Simulation summary

Q: What does PBEsol give for RuMnO4 in Pmmm (-1% biaxial strain in the (001) plane)?
A: The density of states within about 0.4 eV of the Fermi level is 0.541 states/eV per atom, the largest spin moment on one atom is 2.473 μB, the energy relative to the unstrained cell is 4.099 meV/atom and the mean in-plane stress, positive in tension is -6.372 GPa.

Q: What does MS2 give for GaAl2PAs2 in Imm2 (remark: doubtful: it includes the strain energy of another functional's geometry)?
A: The formation energy is -0.54 eV/atom.

Task: estimate the PBE result for ordered Ba0.5Sr0.5Bi3 in P4/mmm, no. 123 (under uniaxial strain of -3% in the [100] direction).
Answer: volume 34.3 Å³/atom

Task: estimate the PBE result for BaMgBi2Sb2 in Cm.
Answer: density of states within about 0.2 eV of the Fermi level 0.420 states/eV per atom